DFT results

orthorhombic CoSe2 in Pnnm; r2SCAN; elastic shear modulus: 52 GPa; E-modulus: 133 GPa
triclinic V10HfO27 in P1; HSE06; calculated minimum direct energy gap: 3.12 eV; density: 2.46 g cm⁻³